DFT (r2SCAN) run on TiCu3Ag (Pnma), ISPIN = 1 finished: average volume per atom = 13.5 Å³/atom
DFT (r2SCAN) run on Ho2NiIn (P4/mmm) finished: average volume per atom = 22.2 Å³/atom
rev-vdW-DF2 run on TiSn15H64 (P1) finished: average volume per atom = 15.6 Å³/atom
DFT (r2SCAN) run on Pb15Zr16WO48 (P1) finished: average volume per atom = 14.6 Å³/atom
DFT (r2SCAN) run on TbHf15Ti16Al16 (P-3m1) finished: average volume per atom = 18.3 Å³/atom
DFT (r2SCAN) run on SrIr2In5 (Immm) finished: average volume per atom = 23.4 Å³/atom
r²SCAN+rVV10 run on AgCuZnSiTe4 (I-4) finished: average volume per atom = 27.7 Å³/atom
DFT-PBEsol run on Mo5Ge3 (I4/mcm) finished: average volume per atom = 14.8 Å³/atom
DFT (r2SCAN) run on Hf15CdSi16 (Cm) finished: average volume per atom = 17.1 Å³/atom
r²SCAN+rVV10 run on SnGeTe2 (Pm) finished: average volume per atom = 30.2 Å³/atom
DFT (r2SCAN) run on Sr3Ga4O9 (P-1) finished: average volume per atom = 15.1 Å³/atom
hybrid DFT (HSE06) run on CuZnGaS3 (I-42d) finished: average volume per atom = 19.3 Å³/atom
revTPSS run on Ti5Rh6Ge (P2/m) finished: average volume per atom = 14.3 Å³/atom
r²SCAN+rVV10 run on Pt3Sb4Te2 (P31m) finished: average volume per atom = 24.1 Å³/atom
HSE06+D3 run on B3 aluminum monophosphide finished: average volume per atom = 19.9 Å³/atom
r²SCAN+rVV10 run on Cu3InTe4 (P-4m2) finished: average volume per atom = 27.1 Å³/atom